First-principles data

GGA-PBEsol run on LaRhNiSnAs [P4/nmm, #129], (100) face, 12.8-Å-thick slab finished: surface energy = 1.04 J/m2
vdW-DF3-opt1 run on MoIr4Cu3Al4 [C2], (100) surface, 12.2 Å film finished: work function = 4.94 eV
rMS-RPBEl run on Cd2GaNO2 [Cmc21, #36] finished: calculated band gap = 0.45 eV
r2SCAN meta-GGA run on Pd2B [Pnnm, #58], Ni_{Pd}, doped with 12.5% nickel finished: lattice constant a = 4.672 Å, lattice constant b = 5.075 Å, lattice constant c = 3.121 Å, mean distance from the doped site to its 3 nearest neighbours = 1.991 Å, change in volume per atom = -2.840 %
HSE06 hybrid DFT run on alpha-TiAu, Re_{Au}, substitution level 1/16 finished: substitution energy = 1.64 eV
DFT-LDA run on stannite-type Cu2CdSiTe4, Cl_{Te}, substitution level 1/16 (remark: doubtful) finished: net spin moment of the cell = 0.000 μB, largest spin moment on one atom = 0.000 μB
r2SCAN meta-GGA run on cubic SrTiO3 [Pm-3m, #221], W_{Ti}, substitution level 1/8 finished: lattice constant a = 3.919 Å, mean distance from the doped site to its 6 nearest neighbours = 1.935 Å, change in volume per atom = 0.965 %
r2SCAN meta-GGA run on Cu2ZnO4 [C2/c, #15], neutral Cu_{Zn}, 28-site supercell finished: net spin moment of the cell = 1 μB, largest spin moment on one atom = 0.628 μB
GGA-PBEsol run on CuGaCl2I2 [P1, #1], neutral V_{Cu}, 36-site supercell finished: largest spin moment on one atom = 0.125 μB
HSE06 hybrid DFT run on CaYPd4In2 [P-6m2, #187], Ba_{Ca}, substitution level 1/4 finished: density of states within about 0.4 eV of the Fermi level = 0.417 states/eV per atom
DFT-LDA run on Y6PtIn2 [P-62m, #189], neutral O_{i}, supercell size: 27 atoms, reference: pure elements (remark: doubtful: it includes the strain energy of another functional's geometry) finished: formation energy = -6.60 eV
HSE06 hybrid DFT run on LaScAgGa [F-43m, #216], neutral V_{Ag}, supercell size: 32 atoms, reference: pure elements (remark: doubtful: it includes the strain energy of another functional's geometry) finished: formation energy = 0.66 eV
AM05 run on Ti3Ni2Si4 [C2/m], (001) surface, 20.4 Å film finished: calculated band gap = 0.00 eV
DFT-LDA run on Mg2LaSnGe [I4mm, #107], (100) face, 13.2-Å-thick slab finished: work function = 3.86 eV
PBEsol+SOC run on UPO4Cl [Cmcm, #63] (remark: doubtful: differences from other cells or methods may come from unequal k-meshes, smearings or other settings) finished: largest spin moment on one atom = 1.616 μB, largest orbital moment on one atom, in size = 2.947 μB
PET-MAD-S 1.6 (machine-learned potential) run on Rb2InBiBr4Cl2 [P1, #1] finished: shear modulus (Hill average) = 4.63 GPa, Young's modulus (Hill average) = 12.33 GPa, highest zone-centre vibration of the computed cell = 216.9 cm⁻¹, energy of mixing from Rb2InBiCl6 and Rb2InBiBr6 in the R3 structure = 0.673 meV/atom, Poisson's ratio (Hill average) = 0.330, longitudinal speed of sound in a polycrystal = 2.168 km/s